amorphous Al2O3 with 7.2 OH per nm², GeH4 adsorbed, 1.11 nm² cell by transition-state theory on optB88-vdW//r2SCAN+rVV10 (remark: not checked against measurements; includes a surface proton's move; one patch of a glass that a learned potential made; the slab has a lower form) → Arrhenius E_des for intact molecular desorption at 250 °C 0.32 eV, base-10 logarithm of the rate constant for desorption of the intact molecule in s⁻¹ at 150 °C 10.6, base-10 logarithm of the rate constant for desorption of the intact molecule in s⁻¹ at 250 °C 11.4, base-10 logarithm of the rate constant for desorption of the intact molecule in s⁻¹ at 350 °C 11.9, base-10 logarithm of the rate constant for desorption of the intact molecule in s⁻¹ at 450 °C 12.2
OH-terminated amorphous TiO2 (4.1 OH nm⁻²), tris(acetylacetonato)ruthenium adsorbed, 1.46 nm² supercell by transition-state theory on rev-vdW-DF2//r2SCAN+rVV10 (remark: not checked against measurements; a lower, reacted state exists; one patch of a glass that a learned potential made) → Arrhenius E_des for intact molecular desorption at 250 °C 1.12 eV, base-10 logarithm of the rate constant for desorption of the intact molecule in s⁻¹ at 150 °C 7.1, base-10 logarithm of the rate constant for desorption of the intact molecule in s⁻¹ at 250 °C 9.6, base-10 logarithm of the rate constant for desorption of the intact molecule in s⁻¹ at 350 °C 11.4, base-10 logarithm of the rate constant for desorption of the intact molecule in s⁻¹ at 450 °C 12.6
amorphous HfO2 with 6.7 OH per nm², (tert-butyl)(dimethylamino)dimethylsilane adsorbed, 1.19 nm² cell by transition-state theory on r2SCAN+rVV10 (remark: not checked against measurements; one patch of a glass that a learned potential made) → Arrhenius E_des for intact molecular desorption at 250 °C 1.08 eV, log10 A (s⁻¹), molecular desorption, 250 °C 19.3, base-10 logarithm of the rate constant for desorption of the intact molecule in s⁻¹ at 150 °C 6.5, base-10 logarithm of the rate constant for desorption of the intact molecule in s⁻¹ at 250 °C 8.9, base-10 logarithm of the rate constant for desorption of the intact molecule in s⁻¹ at 350 °C 10.6, base-10 logarithm of the rate constant for desorption of the intact molecule in s⁻¹ at 450 °C 11.8
OH-terminated amorphous SiO2 (4.1 OH nm⁻²), methoxo(methyl)bis(methylcyclopentadienyl)hafnium adsorbed on a full inhibitor layer of (dimethylamino)trimethylsilane (bound by SiMe3(NMe2) + H* → SiC3H9* + C2H7N; 2.8 per nm²), less one molecule per cell,, 1.45 nm² supercell by transition-state theory on rev-vdW-DF2//r2SCAN+rVV10 (remark: not checked against measurements; one patch of a glass that a learned potential made; the slab has a lower form; with estimated vibrations) → Arrhenius E_des for intact molecular desorption at 250 °C 0.75 eV, base-10 logarithm of the rate constant for desorption of the intact molecule in s⁻¹ at 150 °C 9.8, base-10 logarithm of the rate constant for desorption of the intact molecule in s⁻¹ at 250 °C 11.6, base-10 logarithm of the rate constant for desorption of the intact molecule in s⁻¹ at 350 °C 12.7
bare (110) face of tungsten, MoCl5 adsorbed on a full inhibitor layer of 1,3-dimethylimidazol-2-ylidene (bound by IMe → C5H7N2* + ½ H2; 3.4 per nm²), less one molecule per cell,, 1.48 nm² supercell by transition-state theory on r2SCAN+rVV10 (remark: not checked against measurements; with estimated vibrations) → Arrhenius E_des for intact molecular desorption at 400 °C 4.57 eV, log10 A (s⁻¹), molecular desorption, 400 °C 18.7, base-10 logarithm of the rate constant for desorption of the intact molecule in s⁻¹ at 250 °C -25.4, base-10 logarithm of the rate constant for desorption of the intact molecule in s⁻¹ at 400 °C -15.5, base-10 logarithm of the rate constant for desorption of the intact molecule in s⁻¹ at 550 °C -9.3
amorphous Si3N4 film surface with NH2 and NH site densities of 4.3 and 4.3 nm⁻², respectively, (1,3-cyclohexadiene)(p-cymene)ruthenium adsorbed on a full inhibitor layer of acetic acid (bound by AcOH + NH2* → C2H3O2* + NH3; 4.3 per nm²), 1.16 nm² supercell by transition-state theory on optB88-vdW//r2SCAN+rVV10 (remark: not checked against measurements; one patch of a glass that a learned potential made; the slab has a lower form; with estimated vibrations) → Arrhenius E_des for intact molecular desorption at 250 °C 1.12 eV, base-10 logarithm of the rate constant for desorption of the intact molecule in s⁻¹ at 150 °C 5.6, base-10 logarithm of the rate constant for desorption of the intact molecule in s⁻¹ at 250 °C 8.2, base-10 logarithm of the rate constant for desorption of the intact molecule in s⁻¹ at 350 °C 9.9
clean (001) surface of C54-type TiSi2, tetrakis(dimethylamido)hafnium adsorbed on a full inhibitor layer of butanethiol (bound by BuSH → C4H9S* + H*; 5.1 per nm²), less one molecule per cell,, 1.57 nm² supercell by transition-state theory on optB88-vdW//r2SCAN+rVV10 (remark: not checked against measurements; the slab has a lower form; with estimated vibrations) → Arrhenius E_des for intact molecular desorption at 250 °C 0.91 eV, base-10 logarithm of the rate constant for desorption of the intact molecule in s⁻¹ at 150 °C 8.3, base-10 logarithm of the rate constant for desorption of the intact molecule in s⁻¹ at 250 °C 10.4, base-10 logarithm of the rate constant for desorption of the intact molecule in s⁻¹ at 350 °C 11.8
Co(0001)-(1×1)-H with H in fcc sites, butanethiol adsorbed, 0.84 nm² supercell by transition-state theory on rev-vdW-DF2//r2SCAN+rVV10 (remark: not checked against measurements) → Arrhenius E_des for intact molecular desorption at 250 °C 0.43 eV, base-10 logarithm of the rate constant for desorption of the intact molecule in s⁻¹ at 150 °C 11.5, base-10 logarithm of the rate constant for desorption of the intact molecule in s⁻¹ at 250 °C 12.5
bare Ru(0001), (1-ethyl-1,4-cyclohexadiene)(ethylbenzene)ruthenium adsorbed on a full inhibitor layer of butylphosphonic acid (bound by BuPO3H2 → PC4H10O3* + ½ H2; 5.7 per nm²), 1.57 nm² cell by transition-state theory on r2SCAN+rVV10 (remark: not checked against measurements; crowded by its periodic images; the reference layer relaxed to a lower form; with estimated vibrations) → Arrhenius E_des for intact molecular desorption at 250 °C 0.63 eV, log10 A (s⁻¹), molecular desorption, 250 °C 19.1, base-10 logarithm of the rate constant for desorption of the intact molecule in s⁻¹ at 150 °C 11.5, base-10 logarithm of the rate constant for desorption of the intact molecule in s⁻¹ at 250 °C 13.0
bare (111) face of copper, HfCl4 adsorbed on a full inhibitor layer of pivalic acid (bound by tBuCOOH → C5H9O2* + ½ H2; 3.4 per nm²), less one molecule per cell,, 1.48 nm² supercell by transition-state theory on optB88-vdW//r2SCAN+rVV10 (remark: not checked against measurements; the inhibitors move aside, over an unknown barrier; with estimated vibrations) → Arrhenius E_des for intact molecular desorption at 250 °C 1.91 eV, base-10 logarithm of the rate constant for desorption of the intact molecule in s⁻¹ at 150 °C -6.0, base-10 logarithm of the rate constant for desorption of the intact molecule in s⁻¹ at 250 °C -1.6, base-10 logarithm of the rate constant for desorption of the intact molecule in s⁻¹ at 350 °C 1.4
bare (110) face of molybdenum, MoCl5 adsorbed on a full inhibitor layer of pentanenitrile (bound by BuCN → C5H8N* + ½ H2; 2.6 per nm²), less one molecule per cell,, 1.54 nm² supercell by transition-state theory on r2SCAN+rVV10 (remark: not checked against measurements; with estimated vibrations) → Arrhenius E_des for intact molecular desorption at 400 °C 5.99 eV, log10 A (s⁻¹), molecular desorption, 400 °C 18.1, base-10 logarithm of the rate constant for desorption of the intact molecule in s⁻¹ at 250 °C -39.7, base-10 logarithm of the rate constant for desorption of the intact molecule in s⁻¹ at 400 °C -26.8, base-10 logarithm of the rate constant for desorption of the intact molecule in s⁻¹ at 550 °C -18.6
pristine TiN(100), MoOF4 adsorbed on a full inhibitor layer of butanethiol (bound by BuSH → C4H9S* + ½ H2; 5.6 per nm²), 1.78 nm² supercell by transition-state theory on rev-vdW-DF2//r2SCAN+rVV10 (remark: not checked against measurements; its electronic state is in doubt; the adsorbed precursor is ionized, so this holds only at about one per cell; the reference layer relaxed to a lower form; with estimated vibrations) → Arrhenius E_des for intact molecular desorption at 400 °C 0.43 eV, base-10 logarithm of the rate constant for desorption of the intact molecule in s⁻¹ at 250 °C 11.7, base-10 logarithm of the rate constant for desorption of the intact molecule in s⁻¹ at 400 °C 12.7